ordered In0.5Ga0.375Al0.125Se (P-42m), point defect Zn_In, sublattice concentration 1/8 by r²SCAN -> density of states within about 0.4 eV of the Fermi energy 0.073 states/eV per atom
Pd5HgSe (P4/mmm), point defect V_Hg[0], supercell size: 28 atoms by r2SCAN-L -> density of states within about 0.4 eV of the Fermi energy 0.479 states/eV per atom
BaTeS3 (Pnma), (001) surface plane, 11.0 Å thick layer by WC (remark: doubtful: it includes the strain energy of another functional's geometry) -> γ_surf 0.32 J/m²
Ag2Se (Pnma), (100) surface plane, 10.5 Å thick layer by HISS (remark: doubtful: the cells may differ in a second way, such as a distortion that only some of them made, so their differences needn't come from the stated change) -> calculated direct gap Eg,dir 1.476 eV; vs experiment: bulk Ag2Se (P212121): band gap 0.07 eV (approximate)
AuInSn (P42/mmc), Al substituting for Sn, 1 in 8 by PBEsol -> density of states within about 0.4 eV of the Fermi energy 0.355 states/eV per atom
NiAs-type NbS (P63/mmc), (10-10) surface, 11.3 Å film by HSE12s -> density of states within about 0.2 eV of the Fermi energy 0.446 states/eV per atom
Ag5In2Sn (Pmmm) by HSE06 (remark: doubtful: the k-mesh, or the interpolation on it, may be too coarse) -> density of states within about 0.4 eV of the Fermi energy 0.287 states/eV per atom
ScRuGa (P-62m), point defect V_Sc[0], supercell size: 27 atoms by r²SCAN -> density of states within about 0.4 eV of the Fermi energy 0.527 states/eV per atom